Computed values

According to r2SCAN, intermetallic NbAuLi (space group Cmme) (at 6 GPa) has a cell length a of 3.977 Å, a lattice parameter b of 3.977 Å, a cell length c of 11.68 Å, a density of 10.68 g/cc, an average distance from each atom to its closest neighbor of 2.663 Å and a minimum first-shell coordination distance d<sub>min</sub> of Nb of 2.812 Å.
According to r2SCAN, Sr<sub>2</sub>NiCuSb<sub>2</sub> (strontium nickel copper antimonide) (space group P-6m2) (+2.4% biaxial strain in the (0001) plane) has a cell length a of 4.511 Å, a cell length c of 9.033 Å, a density of 5.642 g/cc, an average distance from each atom to its closest neighbor of 2.875 Å, a minimum first-shell coordination distance d<sub>min</sub> of Cu of 2.605 Å and a maximum first-shell Cu–neighbour separation r<sub>max</sub> of 2.605 Å.